BiInGa2O6 (R3), +3.6% shear strain between [1-100] and [0001]
functional: DFT (PBE)
energy relative to the unstrained cell: 2.617 meV/atom
shear stress: 1.819 GPa

AgO4I (No. 121), -0.5% biaxial strain in the (001) plane
functional: vdW-DF-C09
energy relative to the unstrained cell: 0.216 meV/atom
mean in-plane stress, positive in tension: -0.457 GPa